Computed values

Q: What does r²SCAN give for tetragonal ClO3ScSr2 (I4mm)?
A: The enthalpy of formation is -3.24 eV atom⁻¹.

Q: What does r²SCAN give for tetragonal CaMgPd2 (P4/mmm)?
A: The mean atomic volume is 18.5 Å³ per atom.

Task: estimate the r²SCAN result for RbIr4P3 (P4/mmm).
Answer: mass per unit volume 10.66 g/cc, formation energy with respect to competing phases 76 meV per atom, atomisation energy per atom 5.50 eV atom⁻¹ and N(EF) 0.49 per eV per atom

Task: estimate the r²SCAN+rVV10 result for ZnSe2O4 (P21/c).
Answer: mean atomic volume 13.4 Å³ per atom

Task: estimate the r²SCAN+rVV10 result for Ti6Si2B (P-62m).
Answer: magnetic moment 0.00 μB per atom

Task: estimate the r²SCAN with the coupling to phonons result for Li5TlB4 (Pmm2).
Answer: electronic specific heat coefficient γ calculated with r2SCAN 7.90 mJ/(mol K²)

Task: estimate the derived from HSE06 and from r²SCAN's bands with HSE06's correction to the gap (with spin-orbit coupling) result for Cs2TlAsO3 (R3m) (temperature: 300, carriers: holes, doping: 19).
Answer: calculated band gap in the presence of spin-orbit coupling 2.18 eV

Task: estimate the GGA-PBEsol result for tetragonal CuGe2Li2 (I41/amd).
Answer: electrical resistivity due to phonon scattering at 300 K along the least resistive direction 12.01 μΩ cm, ratio of the resistivity along the least conductive direction to that along the most conductive 1.41, Ziman resistivity ρe-ph at T = 77 K 1.79 μΩ cm, phonon-limited (1/ρ)(dρ/dT) at T = 300 K 0.38 % per K, Drude scattering time τ at 300 K 14.3 fs and DFT-PBEsol intraband plasma frequency 5.07 eV